Crystal	Symmetry	System	Theory	Remark	Result
Fe2P2O7	C2/m	-	DFT (r2SCAN)	doubtful: the run may have ended in a false, metastable or unconverged electronic or spin state	lowest optical phonon at the zone centre (negative if imaginary) -1042 cm⁻¹
Ti3IrRh2	P4/mmm	-	hybrid DFT (HSE06)	-	lowest optical phonon at the zone centre (negative if imaginary) 76.36 cm⁻¹
W2NiAl3	R-3m	-3% uniaxial strain along [0001]	DFT-PBEsol	-	lowest optical phonon at the zone centre (negative if imaginary) 118.8 cm⁻¹
V2TaSn	Cmcm	(001)-plane biaxial strain: -0.75%	DFT (r2SCAN)	-	lowest optical phonon at the zone centre (negative if imaginary) 88.23 cm⁻¹
VO	P4/nmm	-	hybrid DFT (HSE06)	-	lowest optical phonon at the zone centre (negative if imaginary) 35.39 cm⁻¹
TaMo5	P2/m	-	DFT-PBEsol	doubtful: it relaxed to a cell whose proportions differ from the given one's by over 8%	lowest optical phonon at the zone centre (negative if imaginary) 162.4 cm⁻¹
MgLaAlPb2	P3m1	-	WC	-	lowest optical phonon at the zone centre (negative if imaginary) 54.06 cm⁻¹
TaTiMo2P4	Pmm2	-	DFT-PBEsol	-	lowest optical phonon at the zone centre (negative if imaginary) 125.3 cm⁻¹; electron-phonon coupling constant λ 0.190; electrons' mean free path at 300 K 10.79 nm
ordered Sc0.5Al0.5N	P-4m2	(001)-plane biaxial strain: +2%	DFT-PBEsol	-	lowest optical phonon at the zone centre (negative if imaginary) 281.7 cm⁻¹; mean lattice thermal conductivity at 300 K 75.37 W/(m K); lattice thermal conductivity across the c axis at 300 K 85.76 W/(m K); lattice thermal conductivity along the c axis at 300 K 54.59 W/(m K); mean lattice thermal conductivity at 300 K with a single isotope of each element 75.42 W/(m K)
ordered GaP0.5Sb0.5	C2/m	-	PET-OMat-S (machine-learned potential)	-	lowest optical phonon at the zone centre (negative if imaginary) 57.69 cm⁻¹
Na2RuZnC6N6	Fm-3m	-	MACE-MPA-0 (machine-learned potential)	-	lowest optical phonon at the zone centre (negative if imaginary) -76.15 cm⁻¹
CdPtSn2O6	Cmmm	-	DFT-PBEsol	-	lowest optical phonon at the zone centre (negative if imaginary) 60.18 cm⁻¹